formula; functional; base-10 logarithm of the forward reaction rate constant in s⁻¹ at 200 °C; base-10 logarithm of the forward reaction rate constant in s⁻¹ at 300 °C; base-10 logarithm of the forward reaction rate constant in s⁻¹ at 400 °C; log10 of the site-normalized backward rate constant in s⁻¹ at unit coverages, 300 °C
elementary step CHCHCHCCCHO* + * → CHCHCHCCCO* + H* on Ru(10-11); harmonic transition-state theory on RPBE//rev-vdW-DF2; 5.5; 7.0; 8.0; 6.6